Within r²SCAN, BaMgPb in P4/nmm is found to have a mean atomic volume of 34 A^3/atom. Gd3CdC in Pm-3m, #221 was studied in r²SCAN, where its ρ_calc equals 8.00 g cm⁻³, its E_hull (compound itself excluded from the hull) equals 4 meV per atom, its cohesive energy of the solid equals 4.49 eV/atom and its DOS(EF) equals 0.44 per eV per atom.